First-principles data

CH<sub>3</sub>CHOH adsorbate on the Ru(0001) slab with a pre-existing adlayer of 1.9 Cp rings/nm², cell cross-section 1.59 nm^2 | RPBE//rev-vdW-DF2 (remark: the same calculation in rev-vdW-DF2 missed its lab check on clean surfaces; the clean surface's cell may differ in width) | change in adsorbate binding energy from the clean surface (positive = weakened, negative = strengthened) 0.32 eV